1. YbCu2Ge2 (I4/mmm): DFT-r2SCAN mean Bader basin volume (Yb) 16.0 Å³, mean Bader basin volume (Cu) 14.2 Å³, mean Bader basin volume (Ge) 19.6 Å³
2. Fe2ScCl8 (Cm): r2SCAN+U+rVV10 shifted to the HSE06 gap calculated onset above band gap 0.06 eV, onset of direct absorption at 10 per μm 1.68 eV, direct absorption at 589 nm 0.096 per μm, efficiency of an ideal solar cell 0.5 μm thick by direct absorption 14.8 %
3. tetragonal Pt2EuSi2 (#139): DFT-r2SCAN mean Bader basin volume (Eu) 17.7 Å³, mean Bader basin volume (Pt) 21.8 Å³, mean Bader basin volume (Si) 13.8 Å³
4. monoclinic BiAgCsCl6 (#5): r2SCAN+rVV10 nearest neighbours (Ag–Cl) 2.46 Å, nearest neighbours (Bi–Cl) 2.61 Å, nearest neighbours (Cs–Cl) 3.41 Å
5. orthorhombic Al5Rh6Cr (#71): DFT-r2SCAN resistivity times mean free path along worst axis 41.6 ×10⁻¹⁶ Ω m²
6. orthorhombic CoSc (#63): DFT-r2SCAN calculated band gap 0.00 eV; vs observed: CoSc (CsCl type, Pm-3m): band gap = 0 eV (a metal, no gap)
7. orthorhombic HfInF5 (#71): DFT-HSE06 calculated band gap 5.13 eV
8. cubic Cu3Na4CsCl12 (#204): r2SCAN+rVV10 magnetisation 0.017 T, spin polarisation at Fermi level 33 %